* one Cr atom on free-standing monolayer graphene with a single C vacancy at 2% biaxial stretching: RPBE on r2SCAN+rVV10 geometries (remark: the same calculation in r2SCAN+rVV10 missed its lab check) maximum binding energy over all sites, relative to the free atom (positive = bound) 6.18 eV, transition-state energy for penetration relative to the free atom -3.27 eV
* Ir adatom on free-standing graphene with a hexavacancy (one six-membered ring missing) whose 6 rim atoms are replaced by O: HSE06+rVV10 on r2SCAN+rVV10 geometries (remark: the same calculation in r2SCAN+rVV10 missed its lab check; a lower state that displaces an atom of the sheet isn't counted) maximum binding energy over all sites, relative to the free atom (positive = bound) 1.87 eV, energy of the most strongly bound site measured from the adatom state on the pristine sheet -0.70 eV
* one Al atom on free-standing monolayer 1T-SnS2 with two S vacancies, one in each face and as close as they can be: RPBE on r2SCAN+rVV10 geometries (remark: the same calculation in r2SCAN+rVV10 missed its lab check) maximum binding energy over all sites, relative to the free atom (positive = bound) 3.14 eV, transition-state energy for penetration relative to the free atom -1.41 eV, energy of the most strongly bound site measured from the adatom state on the pristine sheet 0.05 eV, ETS for penetration vs. adatom on the pristine sheet 1.78 eV
* Al (Fm-3m), B-O pair (interstitial B and interstitial O), 108-site supercell, 5.19 Å apart, sharing no host neighbours, B beside 6 Al, O beside 4 Al: PBEsol on rescaled r2SCAN geometries (remark: not checked against measurements; takes r2SCAN's k-mesh correction, which is too large for this functional) Eb (positive if bound) 0.031 eV
* Cu (Fm-3m), H_i–H_i defect pair, 108-site supercell: PBEsol on rescaled r2SCAN geometries (remark: not checked against measurements) binding energy Eb in the most energetically favorable arrangement identified (positive values indicate attraction) 0.006 eV
* Ag adatom on freestanding 1H-MoS2 (monolayer) with a triple S-column vacancy around one ring: RPBE on r2SCAN+rVV10 geometries (remark: the same calculation in r2SCAN+rVV10 missed its lab check) maximum binding energy over all sites, relative to the free atom (positive = bound) 2.41 eV, transition-state energy for penetration relative to the free atom 0.58 eV, energy of the most strongly bound site measured from the adatom state on the pristine sheet -2.25 eV, ETS for penetration vs. adatom on the pristine sheet 0.74 eV
* Mo/1H-TaS2 free-standing monolayer with one S2 double vacancy, both S atoms of a column removed (one Mo atom): RPBE on rev-vdW-DF2 geometries (remark: the same calculation in r2SCAN+rVV10 missed its lab check) maximum binding energy over all sites, relative to the free atom (positive = bound) 4.50 eV, transition-state energy for penetration relative to the free atom -1.99 eV, energy of the most strongly bound site measured from the adatom state on the pristine sheet -0.66 eV, ETS for penetration vs. adatom on the pristine sheet 1.85 eV
* lone Ag atom on substrate-free pristine single-layer graphene: RPBE on r2SCAN+rVV10 geometries (remark: the same calculation in r2SCAN+rVV10 missed its lab check) maximum binding energy over all sites, relative to the free atom (positive = bound) -0.24 eV, transition-state energy for penetration relative to the free atom 11.02 eV
* single Al atom on freestanding monolayer 1H-MoSe2 with a V_Mo defect: rev-vdW-DF2 on r2SCAN+rVV10 geometries (remark: the same calculation in r2SCAN+rVV10 missed its lab check) maximum binding energy over all sites, relative to the free atom (positive = bound) 6.41 eV, energy of the most strongly bound site measured from the adatom state on the pristine sheet -5.14 eV
* single Ru adatom on free-standing pristine monolayer 1H-MoS2 under 2% biaxial tensile strain: r2SCAN+rVV10 (remark: this method missed its lab check) maximum binding energy over all sites, relative to the free atom (positive = bound) 2.97 eV, transition-state energy for penetration relative to the free atom -0.72 eV, E_f at the lowest-energy site (μ_Ru = bulk Ru) 3.71 eV, saddle-point energy for Ru permeation through the sheet, relative to bulk Ru 5.95 eV
* single Fe atom on free-standing graphene with a V4 pore formed by removing a C atom together with its three nearest neighbours, 6 rim atoms each capped by one H: RPBE on r2SCAN+rVV10 geometries (remark: the same calculation in r2SCAN+rVV10 missed its lab check) maximum binding energy over all sites, relative to the free atom (positive = bound) 1.38 eV, transition-state energy for penetration relative to the free atom -0.45 eV, energy of the most strongly bound site measured from the adatom state on the pristine sheet -1.40 eV, ETS for penetration vs. adatom on the pristine sheet -0.47 eV
* one Hf atom on free-standing graphene with a six-atom hole (one ring) whose 6 rim atoms are replaced by N: rev-vdW-DF2 on r2SCAN+rVV10 geometries (remark: the same calculation in r2SCAN+rVV10 missed its lab check) maximum binding energy over all sites, relative to the free atom (positive = bound) 8.09 eV, energy of the most strongly bound site measured from the adatom state on the pristine sheet -6.48 eV